Mn₂AmCmO₆ (#31) by r2SCAN+U → states at the Fermi level per eV per atom of its element (Mn 3d) 0.025, states at the Fermi level per eV per atom of its element (Am 6d) 0.004, states at the Fermi level per eV per atom of its element (Am 5f) 0.20, states at the Fermi level per eV per atom of its element (Cm 6d) 0.001, states at the Fermi level per eV per atom of its element (Cm 5f) 0.003, states at the Fermi level per eV per atom of its element (O 2p) 0.008
YNbN₂ (yttrium niobium nitride) (#194) by r2SCAN shifted to the HSE06 gap → refractive index at long wavelengths 4.13, electronic permittivity 17.0, refractive index at 589 nm 4.45, birefringence at long wavelengths 0.546, birefringence at 589 nm 0.020, onset of direct absorption at 1 per μm 0.78 eV
Zr3SnC (Cmcm) by r²SCAN → field gradient Vzz (Sn) 16.7 ×10²¹ V/m², field gradient's asymmetry (Sn) 0.52, field gradient Vzz (C) 0.18 ×10²¹ V/m², field gradient's asymmetry (C) 0.95
TlNiTcF₆ (thallium nickel technetium fluoride) (#74) by r2SCAN+U shifted to the HSE06 gap → refractive index at long wavelengths 1.70, electronic permittivity 2.89, refractive index at 589 nm 1.75, birefringence at long wavelengths 0.077, birefringence at 589 nm 0.122, onset of direct absorption at 1 per μm 2.67 eV
MoPt₂Ge₂Si (#26) by r²SCAN → nearest neighbours (Pt–Si) 2.41 Å, nearest neighbours (Pt–Ge) 2.45 Å, nearest neighbours (Mo–Si) 2.54 Å
C₁₀H₈CdN₂O₂S₂ (#14) by r2SCAN+rVV10 → volume 11.2 Å³ per atom
bixbyite Ce₂O₃ by r2SCAN+U → energy above hull 0.0 meV/atom, density 6.16 g/cm³ [lab value: density 6.2 g/cm³ (cubic, 298 K)]
TlAlSe2 (I4/mcm) by r2SCAN+rVV10 → mean Bader charge (Tl) 0.58 e, mean Bader charge (Al) 2.22 e, mean Bader charge (Se) -1.40 e
U₂Co₂In intermetallic (#127) by r²SCAN → electrons per atom (filled shells, U 6d) 3.1, band centre from the Fermi level (filled shells, U 6d) -2.65 eV, electrons per atom (filled shells, U 5f) 2.9, band centre from the Fermi level (filled shells, U 5f) -0.94 eV, electrons per atom (filled shells, Co 3d) 7.8, band centre from the Fermi level (filled shells, Co 3d) -2.20 eV
AgCuVO₄ (silver copper vanadium oxide) (#62) by r2SCAN+U → mean Bader basin volume (Ag) 17.0 Å³, mean Bader basin volume (Cu) 9.7 Å³, mean Bader basin volume (V) 7.1 Å³, mean Bader basin volume (O) 12.5 Å³
Ti4Ta2C5 (C2/m) by r²SCAN → plasma frequency 3.63 eV, rms Fermi velocity 4.29 ×10⁵ m/s, resistivity times mean free path 16.7 ×10⁻¹⁶ Ω m², lowest plasma frequency 3.22 eV, highest plasma frequency 4.27 eV, resistivity times mean free path along best axis 12.6 ×10⁻¹⁶ Ω m²
NpNi₂ intermetallic (#227) by r²SCAN → field gradient Vzz (Ni) -3.20 ×10²¹ V/m², field gradient's asymmetry (Ni) 0.04, quadrupole coupling size (Ni) 12.5 MHz, highest NQR line (Ni) 6.26 MHz
SrZnIrO₅ (strontium zinc iridium oxide) (#15) by r²SCAN → electrons per atom (filled shells, Zn 3d) 9.9, band centre from the valence band top (filled shells, Zn 3d) -5.11 eV, electrons per atom (filled shells, Ir 5d) 6.0, band centre from the valence band top (filled shells, Ir 5d) -5.00 eV, electrons per atom (filled shells, O 2p) 5.0, band centre from the valence band top (filled shells, O 2p) -3.10 eV
Zr₂PdPtAl₂ intermetallic (#187) by r²SCAN → plasma frequency 5.07 eV, rms Fermi velocity 5.47 ×10⁵ m/s, resistivity times mean free path 10.8 ×10⁻¹⁶ Ω m², lowest plasma frequency 3.34 eV, highest plasma frequency 7.40 eV, resistivity times mean free path along best axis 5.26 ×10⁻¹⁶ Ω m²
Zr3Ni4Si2 (P-62m) by r²SCAN → nearest neighbours (Ni–Si) 2.44 Å, nearest neighbours (Ni–Ni) 2.46 Å, nearest neighbours (Zr–Ni) 2.48 Å
LaFeGa2 (Cmmm) by r²SCAN → volume 21.0 Å³ per atom
La₂Zn₃Sn₃ intermetallic (#47) by r²SCAN → reflectance (450 nm) 66 %, reflectance (550 nm) 69 %, reflectance (633 nm) 69 %, reflectance (650 nm) 69 %
RbCeAgS₃ (rubidium cerium silver sulfide) (#63) by r2SCAN+rVV10 → electron mass (along a) 35 m_e
Ti₂Ta₂C₃ (titanium tantalum carbide) (#12) by r²SCAN → interband ε2 (0.5 eV) 49, interband ε2 (0.75 eV) 33, interband ε2 (1 eV) 30, interband ε2 (1.25 eV) 27, interband ε2 (1.5 eV) 24, interband ε2 (2 eV) 21
Zr4InC2P (P-6m2) by r²SCAN → reflectance (450 nm) 43 %, reflectance (550 nm) 45 %, reflectance (633 nm) 46 %, reflectance (650 nm) 46 %
Zr₃Mn₂Au intermetallic (#123) by r²SCAN → energy of formation -0.21 eV per atom
Nb₂AuC (niobium gold carbide) (#166) by r²SCAN → reflectance (450 nm) 49 %, reflectance (550 nm) 49 %, reflectance (633 nm) 49 %, reflectance (650 nm) 51 %
La4BiSb2 (I-42d) by r2SCAN+rVV10 → states at Fermi level with spin-orbit coupling 1.08 per eV per atom
Mg₆RhAg intermetallic (#139) by r²SCAN → interband ε2 (3 eV) 8.8, interband ε2 (5 eV) 2.2
Ti₂Mn intermetallic (#139) by r²SCAN → resistivity times mean free path along worst axis 15.7 ×10⁻¹⁶ Ω m², spin polarisation of current 50 %
SrNi₂Si₃ (strontium nickel silicide) (#63) by r²SCAN → colour CIELAB (L*) 78, colour CIELAB (a*) 2, colour CIELAB (b*) 7, colour CIELAB (C*) 8
ordered ZnGeAs₁.₅P₀.₅ (#5) by r²SCAN → electrons per atom (filled shells, Zn 3d) 10, band centre from the valence band top (filled shells, Zn 3d) -7.08 eV, electrons per atom (filled shells, Ge 4s) 1.3, band centre from the valence band top (filled shells, Ge 4s) -9.74 eV, electrons per atom (filled shells, Ge 4p) 2.4, electrons per atom (filled shells, As 4s) 1.7
GdYH₂Br₄ (#187) by r2SCAN+rVV10 → net moment 0.00 μB per atom
Y₆SnSe₃S₂ (#12) by r²SCAN → field gradient Vzz (Sn) -1.80 ×10²¹ V/m², field gradient's asymmetry (Sn) 0.50, field gradient Vzz (S) -0.84 ×10²¹ V/m², field gradient's asymmetry (S) 0.11, quadrupole coupling size (S) 1.41 MHz, highest NQR line (S) 0.708 MHz
Rb₂ReBr₅F (#107) by r2SCAN+rVV10 → mean electron mass 9.60 electron masses
RaYCuFeO₅ (#99) by r2SCAN+U → field gradient Vzz (Ra) 21.6 ×10²¹ V/m², field gradient's asymmetry (Ra) 0.00, field gradient Vzz (Y) -1.03 ×10²¹ V/m², field gradient's asymmetry (Y) 0.00, field gradient Vzz (Cu) -7.64 ×10²¹ V/m², field gradient's asymmetry (Cu) 0.00
Ca₂Pd₃ZnAl₄ intermetallic (#115) by r²SCAN → reflectance (450 nm) 65 %, reflectance (550 nm) 73 %, reflectance (633 nm) 74 %, reflectance (650 nm) 75 %